We ran r2SCAN meta-GGA on As1 In1 (F-43m, #216) (compressed along the [100] axis, cell otherwise free to relax) and found that its true compressive stress at 0.8% compression is 0.40 GPa, its true compressive stress at 2% compression is 0.97 GPa, its true compressive stress at 4% compression is 1.83 GPa, its true compressive stress at 6% compression is 2.60 GPa, its true compressive stress at 8% compression is 3.26 GPa and its true compressive stress at 10% compression is 3.83 GPa.